Computed values

trigonal scandium zirconium tin carbide ScZrSnC (space group P-3m1), Nb-for-Sc substitution, 1/8 substitution
functional: SOGGA
remark: doubtful: the average over energy may be far from the value at the Fermi level itself, and can even change the other way
electronic density of states near the Fermi level (within about 0.4 eV): 0.409 states/eV per atom

rhombohedral strontium lead selenide SrPbSe2 (space group R-3m)
functional: HSE06
heat of formation: -1.4 eV per atom

tetragonal gold copper gallium sulfide AuCu2GaS4 (space group I-42m), Cl-for-S substitution, 1/16 substitution
functional: HSEsol
electronic density of states near the Fermi level (within about 0.4 eV): 0.432 states/eV per atom

tetragonal HfMnAu4 intermetallic (space group P4/mmm)
functional: r2SCAN
calculated band gap E_g: 0.0 eV

calcium gold antimonide Ca2Au6Sb, (10-10)-cut slab, slab thickness of about 11 Å, indexed in the ordered cell, Au atoms nearest the surface replaced with Cu
functional: HSE06
calculated band gap E_g: 0.0 eV

tetragonal NbRhAl2 intermetallic (space group P4/mmm), (110) surface plane, 4.1 Å thick
functional: r2SCAN+D3(BJ)-ATM
electronic density of states near the Fermi level (within about 0.2 eV): 0.423 states/eV per atom

orthorhombic Fe2Co intermetallic (space group Fmmm), (001) surface plane, 17.8 Å thick
functional: r2SCAN
calculated band gap E_g: 0.0 eV

trigonal Ti10Sn7 intermetallic (space group P-31m), (10-10) surface plane, 14.1 Å thick
functional: r2SCAN
electron work function: 4.5 eV

tetragonal AlBN2 (space group P-4m2), (100) surface plane, 12.6 Å thick
functional: LDA
remark: doubtful: it includes the strain energy of another functional's geometry
surface energy per unit area: 2.5 J/m^2

tetragonal Nb3Cu2 intermetallic (space group I4/mmm)
functional: r2SCAN
a-axis lattice constant: 3.284 Å
unit-cell parameter c: 14.51 Å
D_calc: 8.617 g/cm^3
mean NN distance: 2.681 Å
shortest interatomic distance: 2.623 Å

monoclinic HgMgSSe3Zn2 (space group Cm)
functional: PBEsol
mean atomic volume: 24 Å3/atom

monoclinic Mo4NbSSe9 (space group Cm), 2D sheet, 2L
functional: HSE06+D3(BJ)
electronic density of states near the Fermi level (within about 0.2 eV): 0.277 states/eV per atom

rhombohedral Al2NP (space group R3m), (11-20) surface plane, 8.7 Å thick
functional: HSE06
calculated minimum direct band gap: 1.800 eV

monoclinic sodium indium phosphide Na3InP2 (space group P21/c)
functional: LDA
remark: doubtful: it includes the strain energy of another functional's geometry
heat of formation: -0.4 eV per atom

tetragonal Cl4I2K2Mn (space group I4/mmm)
functional: r2SCAN
remark: doubtful: the cell and its end members may not have kept one structure
ΔH_mix relative to K2MnCl6 (Fm-3m) and K2MnI6 (Fm-3m): 17.88 meV per atom

hexagonal Hf6PdIn2 intermetallic (space group P-62m)
functional: PBEsol
electronic density of states near the Fermi level (within about 0.4 eV): 0.958 states/eV per atom